DFT results

formula & space group & method & calculated least direct gap by G0W0 with spin-orbit coupling [eV] & calculated excess of the least direct gap over the band gap by G0W0 with spin-orbit coupling [eV] \\
\hline
rhombohedral LuKSe$_2$ & R$\bar{3}$m, #166 & G0W0@r2SCAN (with r2SCAN's spin-orbit coupling added) & 4.47 & 1.07 \\